r2SCAN+rVV10 run on Sc3CF3 (R-3) finished: R(450 nm) = 28 %, R(550 nm) = 25 %, R(633 nm) = 20 %, R(650 nm) = 24 %
DFT (r2SCAN) run on AgAu7Al2 (I4/mmm) finished: R(450 nm) = 66 %, R(550 nm) = 83 %, R(633 nm) = 87 %, R(650 nm) = 88 %